Simulation summary

CaIn2I4 in C2/m
functional: GGA-PBEsol
⟨d⟩ from the In site to its 8 NNs: 3.491 Å